First-principles data

Compound	Symmetry	System	Functional	Remark	Result
cubic ordered AlSb0.75As0.25	P-43m	point defect Sn_Sb, ordered compound, μi set to the pure elements	r2SCAN+rVV10 with HSE06 band edges	not checked against measurements	formation energy for EF in the middle of the band gap 1.28 eV; most stable charge state with the Fermi level at midgap -1 e
rhombohedral BaTiO3	R3m	point defect Ca_Ti, using elemental reference phases for the atomic chemical potentials	HSE06	a hybrid suits this metal reservoir poorly; not checked against measurements	formation energy for EF in the middle of the band gap 3.38 eV; most stable charge state with the Fermi level at midgap -2 e; defect formation energy at the valence band maximum (q = 0) 5.66 eV; defect formation energy at the valence band maximum (q = -2) 7.54 eV
cubic ordered Mg0.75Cd0.25Te	P-43m	point defect P_i, ordered compound, μi set to the pure elements	HSE06	a lower state may be missing; not checked against measurements	formation energy for EF in the middle of the band gap 2.63 eV; most stable charge state with the Fermi level at midgap -1 e; defect formation energy at the valence band maximum (q = +1) 1.42 eV; defect formation energy at the valence band maximum (q = 0) 2.70 eV; defect formation energy at the valence band maximum (q = -1) 4.01 eV